Computed values

Formula  Method  Remark  Gibbs free energy change on adsorption (harmonic) at 200 °C and 10 Pa [eV]  Gibbs free energy change on adsorption (harmonic) at 300 °C and 10 Pa [eV]  Gibbs free energy change on adsorption (harmonic) at 400 °C and 10 Pa [eV]
Si3H8 adsorbed on Mo/Si-terminated tetragonal MoSi2(110)  optB88-vdW//rev-vdW-DF2  the same calculation in rev-vdW-DF2 missed its lab check on binding energies; an adsorbate has partly split  -1.41  -1.10  -0.79
adsorbed MoOBr on Mo(110)  RPBE//rev-vdW-DF2  the same calculation in rev-vdW-DF2 missed its lab check on binding energies  -3.12  -2.82  -2.53
SiBr4 on Si-terminated C54-TiSi2(111)  r2SCAN+rVV10//rev-vdW-DF2  the same calculation in rev-vdW-DF2 missed its lab check on binding energies  0.79  1.04  1.29
adsorbed CH2CCH2 on Ru(10-11)  optB88-vdW//rev-vdW-DF2  the same calculation in rev-vdW-DF2 missed its lab check on binding energies  -1.42  -1.14  -0.87